Calculated properties

## Mn5Cr (Amm2, orthorhombic)
DFT-r2SCAN results
density of states within about 0.4 eV of the Fermi level: 1.490 states/eV per atom

## MoTa2HfC4 (I-4m2, tetragonal), Sn_Ta center (site 1 of 2), 6.25% Sn substitution
DFT-PBEsol results
density of states within about 0.4 eV of the Fermi level: 0.356 states/eV per atom

## Sn2Si9C (P3m1, trigonal)
HSEsol results
density of states within about 0.4 eV of the Fermi level: 0.125 states/eV per atom

## Cu4RbSe3 (P4/mmm, tetragonal), Cd_Cu center, 1 in every 16 substituted
DFT-r2SCAN results
density of states within about 0.4 eV of the Fermi level: 0.405 states/eV per atom

## Sn3Zr5S (P6_3/mcm, hexagonal), neutral V_Zr center (8-fold site), cell size N_atoms = 36
OFR2 results
density of states within about 0.4 eV of the Fermi level: 0.591 states/eV per atom

## Mo5Nb2Ti (I4/mmm, tetragonal)
WC results
density of states within about 0.4 eV of the Fermi level: 0.787 states/eV per atom

## Sn4GeSi7 (P1, triclinic), Ga_Sn center (site 2 of 4), 1 in every 12 substituted
DFT (LDA) results
density of states within about 0.4 eV of the Fermi level: 0.074 states/eV per atom

## UNi4Pt (R3m)
rVV10 results
density of states within about 0.4 eV of the Fermi level: 1.488 states/eV per atom
energy of mixing from UPt5 and UNi5 in the F-43m structure: 7.424 meV/atom

## RhCuNb10 (C2/m, monoclinic)
HISS+SOC results
density of states within about 0.4 eV of the Fermi level: 0.762 states/eV per atom

## CuNi4Zr (F-43m, cubic), neutral Cu_Zr center, cell size N_atoms = 24
DFT-HSE06 results
density of states within about 0.4 eV of the Fermi level: 0.542 states/eV per atom

## WVNb (Imma, orthorhombic), neutral Vac_W center, cell size N_atoms = 36
DFT-HSE06 results
density of states within about 0.4 eV of the Fermi level: 0.448 states/eV per atom

## Cr15Ge (Pm-3m, cubic)
DFT-r2SCAN results
remark: doubtful
density of states within about 0.4 eV of the Fermi level: 0.428 states/eV per atom
spin polarisation near the Fermi level: -31.71 %
largest spin moment on one atom: 2.675 μB

## BiIn2Se (C2/m, monoclinic)
BEEF-vdW results
density of states within about 0.4 eV of the Fermi level: 0.426 states/eV per atom

## NiPdCo2 (P-6m2, hexagonal), neutral Ni_Pd center, cell size N_atoms = 36
DFT-PBEsol results
density of states within about 0.4 eV of the Fermi level: 1.152 states/eV per atom
spin polarisation near the Fermi level: -67.82 %
net spin moment of the cell: 40.69 μB
largest spin moment on one atom: 1.813 μB

## Ba5Al5Si (P-6m2), neutral Al vacancy (3-fold site), 44-atom cell
r2SCAN+D4+SOC results
remark: doubtful
density of states within about 0.4 eV of the Fermi level: 0.408 states/eV per atom

## Sc3NiC4 (Immm), W substituting for Sc (8-fold site), 1 in 12
HSE12s results
density of states within about 0.4 eV of the Fermi level: 0.212 states/eV per atom

## InCu2Ca5 (Fmmm, orthorhombic), neutral V_Ca center (9-fold site), cell size N_atoms = 32
DFT-PBEsol results
density of states within about 0.4 eV of the Fermi level: 0.675 states/eV per atom

## CuPdPt2Sc4 (R-3m, rhombohedral)
r2SCAN+rVV10+SOC results
density of states within about 0.4 eV of the Fermi level: 0.576 states/eV per atom

## CuAgFeO4 (C2/c, monoclinic)
optB86b-vdW results
density of states within about 0.4 eV of the Fermi level: 0.524 states/eV per atom
spin polarisation near the Fermi level: -41.06 %
largest spin moment on one atom: 1.835 μB

## SnGa3Ni4Sr2 (C222, orthorhombic), Li_Ga center (4-fold site), 1 in every 9 substituted
DFT-r2SCAN results
density of states within about 0.4 eV of the Fermi level: 0.595 states/eV per atom

## ZnSr3N (R-3m, rhombohedral), Ni_Zn center, 1 in every 7 substituted
HSEsol results
density of states within about 0.4 eV of the Fermi level: 0.537 states/eV per atom

## Pd6AgBi (P4/mmm)
DFT (LDA) results
density of states within about 0.4 eV of the Fermi level: 0.752 states/eV per atom

## LaBa3S4 (P2/c, monoclinic), neutral V_Ba center (site 2 of 3), cell size N_atoms = 32
TM results
density of states within about 0.4 eV of the Fermi level: 0.238 states/eV per atom

## Al5Cu4Ru (Cm, monoclinic), neutral H_i center, cell size N_atoms = 30
DFT-HSE06 results
density of states within about 0.4 eV of the Fermi level: 0.245 states/eV per atom

## Yb3Pd4 (R-3)
r2SCAN+D3(BJ)-ATM results
density of states within about 0.4 eV of the Fermi level: 6.844 states/eV per atom

## Zn4AgCa2Ge3 (P-4m2, tetragonal), neutral V_Ca center, cell size N_atoms = 30
DFT-r2SCAN results
density of states within about 0.4 eV of the Fermi level: 0.281 states/eV per atom

## Ta2PdS4TeSe (Cm, monoclinic)
DFT (LDA) results
density of states within about 0.4 eV of the Fermi level: 0.168 states/eV per atom

## AlFe (Pm-3m, cubic), Ru_Fe center, 1 in every 16 substituted
DFT-PBEsol results
density of states within about 0.4 eV of the Fermi level: 1.118 states/eV per atom
spin polarisation near the Fermi level: -57.81 %
net spin moment of the cell: 10.61 μB
largest spin moment on one atom: 1.057 μB

## IrMo3 (Pm-3n, cubic), Au_Mo center, 1 in every 24 substituted
r2SCAN+SOC results
density of states within about 0.4 eV of the Fermi level: 0.881 states/eV per atom

## AuMn2S4 (Fd-3m, cubic), neutral Mn_Au center, cell size N_atoms = 28
optPBE-vdW results
density of states within about 0.4 eV of the Fermi level: 0.598 states/eV per atom
spin polarisation near the Fermi level: -65.60 %
net spin moment of the cell: 23.62 μB
largest spin moment on one atom: 3.668 μB

## Al5Ag (P-3m1, trigonal), Si_Al center (site 1 of 3), 1 in every 20 substituted
DFT-HSE06 results
density of states within about 0.4 eV of the Fermi level: 0.342 states/eV per atom

## Al7AgLa2 (P-4m2, tetragonal)
BEEF-vdW results
density of states within about 0.4 eV of the Fermi level: 0.402 states/eV per atom